DFT results

Task: estimate the HSE06+D3 result for ZrSOI₂ (space group P-1, #2).
Answer: mean distance from O to its nearest neighbour 1.697 Å